When a neutral missing Zr atom in WZrBaN4 (P21/m, monoclinic) (28-atom simulation cell, with respect to the elemental phases) is calculated with PBEsol (remark: doubtful: the cell isn't fully relaxed), the E_form is 10.00 eV. We ran vdW-DF on Sn substituting for Al (next to 10 Al and 3 Co) in Co2Al5 (P63/mmc) (1 in 20) (remark: doubtful: it includes the strain energy of another functional's geometry) and found that its substitutional energy is 1.65 eV. When a P atom occupying a S lattice site (next to 1 Mg and 3 Mn) in Mn3CrMg2S8 (R-3m, rhombohedral) (substitution level 1/16) is calculated with LDA (remark: doubtful: it includes the strain energy of another functional's geometry), the substitutional energy is -1.10 eV. When Hf substituting for La in La2Zn3Al6 (P31m) (1 in 6) is calculated with PBEsol, the density of electronic states g(E) within roughly 0.4 eV on either side of the Fermi level is 0.280 states/eV per atom. When Ga3Ba2Si (P-6m2, hexagonal) is calculated with PBEsol, the E_form is -0.49 eV per atom. When a neutral missing Cu atom in a sheet of CuF3 (32 atoms/cell) is calculated with HISS, the IP is 12.30 eV. We ran PBEsol on ZnMgCd4S6 (P1, triclinic) and found that its theoretical energy band gap is 1.46 eV. We ran HSE12s on the (100) face of Au2GdSi2 (I4/mmm, tetragonal) (8.5 Å slab) and found that its theoretical energy band gap is 0.00 eV. When a P atom occupying a S lattice site (next to 1 Ba and 5 Sr) in ordered Ba0.25Sr0.75S (Cmmm, orthorhombic) (substitution level 1/16) is calculated with HSE06, the theoretical widest DOS gap near the Fermi level EF is 1.340 eV, the theoretical E_gap (HOMO-LUMO) is 1.254 eV and the total spin moment ms of the cell is 1 μB. When the (10-10) surface of ScAgSe2 (P-3m1) (13.4 Å film) is calculated with HSE06, the theoretical energy band gap is 1.81 eV. We ran r²SCAN on the (110) surface of CaIn2SnBi2 (Pmc21) (4.2 Å film) and found that its surface energy σ is 0.38 J m⁻². When a Ga atom occupying an In lattice site (next to 3 As, 2 In and 1 Sb) in In3AsSb2 (P1, triclinic) (substitution level 1/18) is calculated with PBEsol, the substitutional energy is 0.05 eV.